crystal  symmetry  method  result
K2Gd4Cu4S9  C2/m  r2SCAN  hole mass along the b-axis 0.80 m_e; m_h at 2° to [100] 1.4 m_e; m* of holes at 2° from the normal to (001) 4.7 m_e
thionyl dichloride  P2₁/c  r2SCAN+rVV10  hole mass along an axis tilted 15° from [101] 5.2 m_e; hole mass along an axis tilted 6° from [101̄] 22 m_e; hole mass along the b-axis 24 m_e
Li₂OsO₄  P1̄  r2SCAN  hole mass 25° off the (010) normal 5.6 m_e; hole mass along an axis tilted 14° from [111̄] 13 m_e; hole mass along an axis tilted 18° from [111] 46 m_e
CsMgCl₃·6H₂O  C2/c  r2SCAN  hole mass along the b-axis 2.3 m_e; m_h at 2° to [100] 2.4 m_e; m* of holes at 2° from the normal to (001) 3.4 m_e
KNa₂VBr₆  R3  r2SCAN+U+rVV10  m_h (∥ ab) 5.2 m_e; hole effective mass along c 21 m_e
Ca(OH)I  C2/m  r2SCAN+rVV10  hole mass along the b-axis 0.37 m_e; m_h at 5° to [100] 5.5 m_e; m* of holes at 5° from the normal to (001) 9.9 m_e
Ca₂Sn₃O₈  C2/m  r2SCAN  hole mass along the b-axis 3.4 m_e; m_h at 23° to [100] 8.4 m_e; m* of holes at 23° from the normal to (001) 22 m_e
LiAg₃Np₂S₆  C2/m  r2SCAN  hole mass along the b-axis 0.91 m_e; hole effective mass along c 1.5 m_e; effective hole mass m_h along the reciprocal axis a* 23 m_e
CuNbO₃  P2₁/c  r2SCAN  hole mass along the b-axis 1.8 m_e; m_h at 31° to [100] 3.6 m_e; m* of holes at 31° from the normal to (001) 9.6 m_e
CdCl2-type nickel(II) iodide  -  r2SCAN+U+rVV10  m_h (∥ ab) 1.0 m_e; hole effective mass along c 35 m_e
C₁₃H₁₃ClO₅  C2  r2SCAN+rVV10  hole effective mass along c 8.9 m_e
cesium fluorochromate  Cc  r2SCAN  hole effective mass along [100] 7.2 m_e; hole mass along the b-axis 9.0 m_e; hole effective mass perpendicular to the ab plane 19 m_e
TlCo₂PaO₆  Cmcm  r2SCAN+U  hole mass along the b-axis 4.1 m_e; hole effective mass along [100] 11 m_e; hole effective mass along c 12 m_e
C₁₂H₂₄Cl₂CuMn₂N₄O₈  P1̄  r2SCAN+rVV10  hole effective mass along [100] 10 m_e
KMn2O(HPO4)(PO4)  P21/m  r2SCAN+U  hole mass along the b-axis 1.3 m_e; effective mass of holes at 16° to the c-axis 4.0 m_e; hole effective mass at 16 degrees from the direction perpendicular to the bc plane 6.9 m_e
La2Si2O7  C2/m  r2SCAN  hole mass along the b-axis 1.6 m_e; m* of holes at 25° from the normal to (001) 3.5 m_e; m_h at 25° to [100] 5.4 m_e